Crystal; Case; Theory; Remark; Surface energy [J/m^2]
(100) surface of body-centred tetragonal (P42/mnm) GaN; unpassivated, minimum-energy termination among those tried; r2SCAN+rVV10; not checked against measurements; 1.49
the (10-10) surface of wurtzite (P63mc) ZnO; bare, lowest termination found; r2SCAN+rVV10; not checked against measurements; 1.29